Task: estimate the LAK on r2SCAN geometries result for an In atom (bonded to 6 O at 2.07 to 2.45 Å) in non-crystalline In-Zn oxide of metal composition In:Zn = 2:1 (melt-quench model no. 3, without defects) (remark: such values missed their lab check, which had only other elements; a learned potential made the glass; the sign means little, as η is near 1).
Answer: C_Q (e²qQ/h) of ¹¹⁵In -203 MHz

Q: What does r2SCAN give for an In atom (bonded to 5 O; 3.12 Å from the defect) at an O vacancy with one H 4.1 Å away (charge -1; as H on metal; the missing O was bonded to 2 In and 2 Zn; the metals nearest to the vacant site are Zn at 1.6 Å, In at 1.8 Å, In at 2.5 Å, In at 3.1 Å and Zn at 3.3 Å) in non-crystalline In-Zn oxide of metal composition In:Zn = 1:1 (remark: such values missed their lab check, which had only other elements; a learned potential made the glass; metals trap two of the electrons, and in HSE06 such forms are almost never as stable as charge +1)?
A: The C_Q (e²qQ/h) of ¹¹⁵In is 250 MHz and the asymmetry parameter η of the electric field gradient tensor is 0.54.

Task: estimate the r2SCAN with semicore states result for an In atom (bonded to 5 O at 2.04 to 2.29 Å) in non-crystalline In-Zn oxide of metal composition In:Zn = 5:1 (melt-quench model no. 4, without defects) (remark: such values missed their lab check, which had only other elements; a learned potential made the glass).
Answer: C_Q (e²qQ/h) of ¹¹⁵In -208 MHz

Q: What does HSE06 on r2SCAN geometries give for an In atom (bonded to 5 O and 1 H; to 6 O without the defect; 1.97 Å from the defect) at an O vacancy holding one H (charge +1; as H on metal; the missing O was bonded to 2 In and 1 Ga; nearest metals In at 1.9 Å, In at 2.1 Å, Ga at 2.7 Å, Ga at 3.1 Å and Ga at 3.4 Å) in amorphous In-Ga-Zn oxide (In:Ga:Zn = 3:2:1) (remark: such values missed their lab check, which had only other elements; a learned potential made the glass)?
A: The C_Q (e²qQ/h) of ¹¹⁵In is 140 MHz.

Task: estimate the LAK on r2SCAN geometries result for an In atom (bonded to 5 O at 2.04 to 2.19 Å) in amorphous In-Ga-Zn-O (In:Ga:Zn = 4:1:1) (melt-quench model no. 7, without defects) (remark: such values missed their lab check, which had only other elements; a learned potential made the glass).
Answer: C_Q (e²qQ/h) of ¹¹⁵In 163 MHz

Q: What does r2SCAN give for an In atom (bonded to 6 O; 3.81 Å from the defect) at an O vacancy (charge +2; the missing O was bonded to 3 In and 1 Zn; nearest metals In at 2.2 Å, Zn at 2.4 Å, In at 2.4 Å, In at 2.5 Å and Zn at 2.8 Å) in amorphous In-Ga-Zn oxide (In:Ga:Zn = 2:1:3) (remark: such values missed their lab check, which had only other elements; a learned potential made the glass)?
A: The C_Q (e²qQ/h) of ¹¹⁵In is -108 MHz and the asymmetry parameter η of the electric field gradient tensor is 0.85.

Task: estimate the r2SCAN result for an In atom (bonded to 5 O; to 6 O without the defect; 2.56 Å from the defect) at an O vacancy holding one H (charge +1; as H on metal; the missing O was bonded to 4 In; nearest metals In at 2.3 Å, In at 2.4 Å, In at 2.5 Å, In at 2.6 Å and In at 3.5 Å) in amorphous In₂O₃ (a-In₂O₃) (remark: such values missed their lab check, which had only other elements; a learned potential made the glass).
Answer: C_Q (e²qQ/h) of ¹¹⁵In -289 MHz and asymmetry parameter η of the electric field gradient tensor 0.49